First-principles data

Crystal; Space group; System; Theory; Remark; Result; experiment
Sr₂BN₅; C2/m; -; HSE06; -; static ε_r 7.2; -
Pd₅Th; P6̄2m; -; r²SCAN; -; calculated E_gap 0.00 eV; -
BeTiSi; P6₃/mmc; -; anisotropic Eliashberg theory in PBEsol; -; superconducting critical temperature T_c (anisotropic Migdal–Eliashberg) 0.0 K; -
elpasolite YNaRb₂F₆; -; -; HSE06; without LO-TO splitting; maximum zone-center phonon frequency (no LO-TO splitting) 492 cm-1; -
defect chalcopyrite cadmium gallium selenide; -; -; r2SCAN+rVV10; -; "crystallographic density D_x 5.28 g cm⁻³; decomposition energy (negative if stable) -18 meV per atom; cohesive energy of the solid 3.33 eV atom⁻¹"; density 5.32 g/cm³ (defect chalcopyrite)
Ni₂Si₃P₅; Imm2; -; r2SCAN, Reuss's bound at 300 K; -; bulk modulus in the Reuss approximation at T = 300 K from the r2SCAN meta-GGA 106.3 GPa; -
Pb₅TaHfTe; P4/nmm; -; r2SCAN+rVV10; -; volume per atom 28.0 Å^3/atom; -
PdBaP₂; Cmcm; -; r2SCAN, from the Fermi surface; -; direction-averaged plasma frequency 2.02 eV; -
calcium cyanamide; R3̄m; -; r2SCAN+rVV10; -; "electron DOS mass 0.62 m_e; electron effective mass in the lightest direction 0.50 m_e; maximum directional electron effective mass 0.99 m_e; interband spacing to the next-higher band at the electron band edge 2.76 eV; density of states effective mass of holes m_dh 1.92 m_e; hole effective mass in the lightest direction 0.59 m_e"; -
PbPt₄Sb₃; Imm2; -; r2SCAN with the coupling to phonons; -; γ (r2SCAN) 11.91 mJ/(mol K²); -
SnNbS2; P-6m2; -; r2SCAN, for the best-conducting or the mean polarisation; -; energy of the first plasmon for the polarisation of highest conductivity or averaged over polarisations 3.96 eV; -
KAsH2; C2; -; DD-r2SCANH with spin-orbit coupling; -; E_g^dir − E_g (DD-r2SCANH) 0.00 eV; -
Na₂Sr₂Ti₄VSi₂O₂₀P; C2; -; r²SCAN; -; "modulus of rigidity (G) 49.5 GPa; Young's modulus (Y) 128 GPa"; -
rubidium hexafluoroplumbate; P31c; -; r²SCAN; -; "clamped-ion dielectric permittivity ε(∞) 2.19; frequency of the lowest-lying optic mode at the zone centre 31 cm-1; highest Γ-point phonon frequency including LO–TO splitting 514 cm-1; average frequency of the IR-active modes 91 cm-1"; -
hafnium nitride bromide; Pmmn; -; r2SCAN+D4; -; "crystallographic density D_x 7.05 g cm⁻³; decomposition energy (negative if stable) 11 meV per atom"; -
InLiCs₂F₆; Fm3̄m; gap: HSE06; the Bethe-Salpeter equation (on r2SCAN's bands, from HSE06's gap); -; energy of the lowest optically active exciton (with E_g from HSE06) 5.95 eV; -